{"formula": "Eu2PH", "sg": "R-3m", "xc": "DFT (r2SCAN)", "formation energy from the elements [eV atom⁻¹]": -1.01}
{"formula": "AgAuF₈", "sg": "No. 15", "xc": "DFT-PBE", "formation energy from the elements [eV atom⁻¹]": -0.91}